DFT results

Formula & System & Theory & Remark & Result \\
\hline
aniline adsorbed on fluorinated monoclinic HfO2(001), with 7.6 bridging F per nm² & coverage 0.95 per nm², intact & r2SCAN+rVV10 & not checked against measurements; one of several forms of this termination; the surface is metastable, as it has a lower form & adsorption energy (negative if bound) -1.63 eV \\
SiMe3F adsorbed on bare Rh(111) & coverage 1.01 per nm², intact & rev-vdW-DF2 & the same calculation in r2SCAN+rVV10 missed its lab check & adsorption energy (negative if bound) -0.45 eV \\
(2,4-dimethylpentadienyl)(ethylcyclopentadienyl)ruthenium adsorbed on 4H-SiC(0001), with one OH on each top Si atom & coverage 1.02 per nm², intact & RPBE-D3//r2SCAN+rVV10 & not checked against measurements; an idealized termination & adsorption energy (negative if bound) -0.71 eV \\
C$_{2}$H$_{2}$ adsorbate on non-crystalline Al$_{2}$O$_{3}$ with an areal density of 7.2 OH groups per nm² & not dissociated, surface concentration 0.90E14 cm-2 & r2SCAN+rVV10 & not checked against measurements; one small patch, and a learned potential made the glass; the surface is metastable, as it has a lower form; at best metastable, as a reacted form is lower in r2SCAN+rVV10 & adsorption energy (negative if bound) -0.47 eV \\
adsorbed CHCCHCHCHO on Mo(110) & - & optB88-vdW//rev-vdW-DF2 & the same calculation in rev-vdW-DF2 missed its lab check & adsorption energy (negative if bound) -5.96 eV; formation energy (against CH4(g), H2O(g) and H2(g)) 2.98 eV \\
HfI$_{4}$ on non-crystalline Si$_{3}$N$_{4}$ with surface densities of 4.3 NH$_{2}$ and 4.3 NH per nm² & not dissociated, surface concentration 0.86E14 cm-2 & r2SCAN+rVV10 & not checked against measurements; one small patch, and a learned potential made the glass; the surface is metastable, as it has a lower form; at best metastable, as a reacted form is lower in r2SCAN+rVV10 & adsorption energy (negative if bound) -1.93 eV \\
EtSH adsorbed on amorphous SiO2 with 4.1 F per nm² & not dissociated, surface concentration 0.69E14 cm-2 & r2SCAN+rVV10 & not checked against measurements; one small patch, and a learned potential made the glass; the surface is metastable, as it has a lower form & adsorption energy (negative if bound) -0.45 eV \\
SiH$_{3}$F/C49-TiSi$_{2}$(021) (Si-terminated, a < c < b) & - & rev-vdW-DF2 & this method missed its lab check & adsorption energy (negative if bound) -0.37 eV; formation energy (against HF(g), SiH4(g) and H2(g)) -1.47 eV \\
HfCp(NMe2)3 adsorbed on hydroxylated anatase TiO2(001), with 4.7 terminal OH per nm² & not dissociated, surface concentration 0.78E14 cm-2 & RPBE-D3//r2SCAN+rVV10 & not checked against measurements; the real surface's reconstruction is left out; at best metastable, as a reacted form is lower in r2SCAN+rVV10 & adsorption energy (negative if bound) -0.84 eV \\
Ru(CH2CHCHCH2)(PhEt) adsorbed on Ru(0001) precovered with 7.5 H per nm² & 1.59 nm² cell, PhEt: ethylbenzene & rev-vdW-DF2 & this method missed its lab check on clean surfaces & adsorption energy (negative if bound) -3.14 eV; change in adsorption energy from the clean surface (positive if weaker) 0.24 eV \\
N$_{2}$O adsorption complex on clean Ir(111) & not dissociated, surface concentration 0.98E14 cm-2 & r2SCAN+rVV10 & this method missed its lab check; at best metastable, as a reacted form is lower in r2SCAN+rVV10 & adsorption energy (negative if bound) -0.60 eV \\
cyclo[C(CH2CH3)CH2CH2CH2CH] adsorbed on Ni/Si-terminated NiSi(010) (axes b < a < c) & - & r2SCAN+rVV10//rev-vdW-DF2 & the same calculation in rev-vdW-DF2 missed its lab check & adsorption energy (negative if bound) -2.27 eV; formation energy (against CH4(g) and H2(g)) 4.39 eV \\
WF6 adsorbed on GaN(0001), with NH2 on three in four of the top Ga atoms and NH3 on the rest & coverage 0.95 per nm², intact & rev-vdW-DF2//r2SCAN+rVV10 & not checked against measurements; the gap nearly closes, so it's sensitive to the cell and method; the slab has an unscreened polarization field & adsorption energy (negative if bound) -0.23 eV \\
HBr adsorbed on Si(111), with one Cl on each top Si atom & coverage 0.87 per nm², intact & ωB97M-V//r2SCAN+rVV10 & not checked against measurements & adsorption energy (negative if bound) -0.16 eV \\
SiH$_{4}$ on clean AlN(10$\bar{1}$0) & not dissociated, surface concentration 1.08E14 cm-2 & rev-vdW-DF2//r2SCAN+rVV10 & not checked against measurements; at best metastable, as a reacted form is lower in r2SCAN+rVV10 & adsorption energy (negative if bound) -0.53 eV \\
CO2 adsorbed on TiN(111), with a full layer of NH in the places of the next N & coverage 1.08 per nm², intact & rev-vdW-DF2 & not checked against measurements; an idealized termination; at best metastable, as a reacted form is lower in r2SCAN+rVV10 & adsorption energy (negative if bound) -0.15 eV \\
XeF$_{2}$/h-BN (freestanding monolayer) & not dissociated, surface concentration 0.74E14 cm-2 & HSE06-D3//r2SCAN+rVV10 & not checked against measurements; at best metastable, as a reacted form is lower in r2SCAN+rVV10 & adsorption energy (negative if bound) -0.27 eV \\
Al(Me-amd)(C2H5)2 adsorbed on Al-terminated RuAl(100) & Me-amd: N,N'-dimethylacetamidinate & rev-vdW-DF2 & this method missed its lab check & adsorption energy (negative if bound) -1.92 eV; formation energy (against Al(s), CH4(g), NH3(g) and H2(g)) 4.21 eV \\
N$_{2}$ on hydroxylated wz-ZnO(10$\bar{1}$0) (3.0 terminal OH, 3.0 bridging OH, 3.0 H$_{2}$O per nm²) & not dissociated, surface concentration 0.75E14 cm-2 & RPBE-D3//r2SCAN+rVV10 & not checked against measurements & adsorption energy (negative if bound) -0.17 eV \\
SiH$_{2}$Br$_{2}$/MoSi$_{2}$(110) (tetragonal phase, Mo/Si-terminated) & - & RPBE//rev-vdW-DF2 & the same calculation in rev-vdW-DF2 missed its lab check; a pose with a barely broken bond is lower; some starts fell apart, so it may be short-lived & adsorption energy (negative if bound) -0.94 eV; formation energy (against HBr(g), SiH4(g) and H2(g)) -2.32 eV \\